Simulation summary

- tetragonal AlBAs₂ (100) [P4̄m2, No. 115], 16.4 Å thick film: TASK ionization potential (IP) 4.82 eV